r²SCAN+rVV10 run on ThTe [P-6m2], (11-20) surface finished: work function Φ = 3.4 eV
r²SCAN+rVV10 run on Ba3YTe2Se3 (21-30) surface [P63/mcm] finished: work function Φ = 2.6 eV
DFT (PBE) run on TaPt (110) surface [Cmcm] finished: work function Φ = 4.3 eV
DFT (r2SCAN) run on A15 Mo3Al [Pm-3n], (211) surface finished: work function Φ = 4.3 eV
DFT (PBE) run on CuZnTe2 (010) surface [Pmc21] finished: work function Φ = 5.5 eV
DFT (PBE) run on BaGa (010) surface [Cmcm] finished: work function Φ = 2.1 eV
DFT (PBE) run on Ba5LaBi3 (011) surface [Fmmm] finished: work function Φ = 2.2 eV
r²SCAN+rVV10 run on LaRhSb [Pnma], (101) surface finished: work function Φ = 2.8 eV
DFT (r2SCAN) run on TiIrPt2 [P4/nmm], (001) surface finished: work function Φ = 4.9 eV
r²SCAN+rVV10 run on La2Rh3Bi (10-11) surface [R-3m] finished: work function Φ = 2.5 eV
DFT (PBE) run on LaZrNb8 (001) surface [P4/nmm] finished: work function Φ = 2.8 eV
r²SCAN+rVV10 run on GaZrSe (001) surface [P4/nmm] finished: work function Φ = 5.0 eV
DFT (PBE) run on YRu2 (111) surface [Fd-3m] finished: work function Φ = 2.7 eV
DFT (r2SCAN) run on LiSrPd (11-20) surface [P63/mmc], terminated at a different atomic plane finished: work function Φ = 2.9 eV
DFT (r2SCAN) run on SrPt2Si2 (100) surface [P4/nmm] finished: work function Φ = 3.7 eV
DFT (PBE) run on BaAl4 (110) surface [I4/mmm] finished: work function Φ = 3.5 eV
DFT (r2SCAN) run on LaMgSi [P4/nmm], (001) surface finished: work function Φ = 2.7 eV
DFT (r2SCAN) run on RaNi2As2 (001) surface [I4/mmm], non-spin-polarized finished: work function Φ = 1.6 eV
DFT (r2SCAN) run on KIr2B2 (001) surface [I4/mmm] finished: work function Φ = 1.2 eV
r²SCAN+rVV10 run on Nb3Rh2Pb2 (001) surface [I4/mmm] finished: work function Φ = 4.5 eV
r²SCAN+rVV10 run on PaC (001) surface [P4/mmm] finished: work function Φ = 2.4 eV
DFT (r2SCAN) run on Ta2Si [I4/mcm], (101) surface finished: work function Φ = 4.0 eV
DFT (PBE) run on B2 YIr [Pm-3m], (111) surface finished: work function Φ = 3.5 eV
DFT (PBE) run on CsCu2S2 (112) surface [I4/mmm] finished: work function Φ = 4.0 eV